formula, space group, system, functional, surface energy [J/m2]
(110)-oriented CaY2Se4 surface, Imma, thickness t = 5.8 Å, r2SCAN meta-GGA, 0.42
(100)-oriented Hf2Te3 surface, P21/m, thickness t = 13.9 Å, PET-OMAD-S (machine-learned potential), 0.68